## single Hf atom on free-standing monolayer 1H-MoTe2 with one Te of the top layer substituted by O, at the transition state for passing through
r2SCAN+rVV10 results
remark: the spin state depends on the k-mesh; the top is a crossing of two electronic states
Hirshfeld moment of Hf: 0.16 μB
net spin moment: 2 μB